Simulation summary

Formula, Symmetry, Case, Functional, Remark, Result
Br2 H1 La1, #194, "free-standing 2D crystal, 2L", r2SCAN+rVV10, -, calculated band-gap energy 4.34 eV
Hf1 N1 Nb1, #129, -, optB88-vdW, -, DOS within ~0.4 eV of EF 0.511 states/eV per atom
Mn1 Ti1 W2, #129, -, MACE-MPA-0 (machine-learned potential), -, B0 252 GPa
Rb2PdH2, I4/mmm, "(001) surface, 6.3 Å film", HISS, -, E_vac − E_CBM 0.53 eV
Bi1 Pd4 Pt1, -, "(010)-oriented film, with a thickness of about 8 Å, orientation given in the ordered crystal's own axes", rMS-RPBEl, -, DOS within ~0.2 eV of EF 0.965 states/eV per atom
Al3 Cu2 Pt3, #99, "Cd atom occupying a Cu lattice site (next to 8 Al and 4 Pt), 1/8 substitution", DFT (r2SCAN), -, substitutional energy 0.82 eV
Y2NbVSe8, I-4, -, DFT (PBEsol), -, formation energy per atom -0.95 eV per atom
Co5Cu, P-6m2, "(11-20) surface, 4.9 Å film", DFT (PBEsol), -, DOS within ~0.2 eV of EF 1.120 states/eV per atom; spin polarization near the Fermi level -68.69 %; maximum local spin moment 1.903 Bohr magnetons
Co1 Ni2 Ta1(1 0 0) surface, #119, d_slab = 3.6 Å, DFT (PBEsol), -, DOS within ~0.2 eV of EF 1.365 states/eV per atom
Au1 Ga1 Se2, #84, "I atom occupying a Se lattice site, 1/16 substitution", hybrid DFT (HSE06), -, calculated largest gap near EF 2.420 eV; calculated electronic gap between occupied and empty levels 0.570 eV; total spin moment per cell 1 Bohr magnetons; maximum local spin moment 0.147 Bohr magnetons
ordered Ba0.5Sr0.5Al2, #216, "neutral vacant Ba site, supercell of 24 atoms", LAK, -, DOS within ~0.4 eV of EF 0.498 states/eV per atom
La3 O3 Sn1, #12, "Bi atom occupying a Sn lattice site, 1/4 substitution", r2SCAN+SOC, doubtful: it includes the strain energy of another functional's geometry, substitutional energy -0.85 eV
Sr2B2S5, P1, "neutral B-on-S antisite (site 3 of 5), 36-atom cell, from the pure elements", vdW-DF2, doubtful: it includes the strain energy of another functional's geometry, E_form 5.18 eV
BeHg3Te4, I-42m, -, hybrid DFT (HSE06), -, atomic volume 31.5 Å3/atom
Ta5Nb3C4, Cm, "neutral Ta vacancy (site 2 of 5), 36-atom cell", DFT (r2SCAN), -, mean radial displacement of the defect's first coordination shell (positive outward) 0.083 Å; max. displacement of host atoms 0.092 Å
Au1 Mg2 Rh1, #225, -, HISS, -, DOS within ~0.4 eV of EF 0.311 states/eV per atom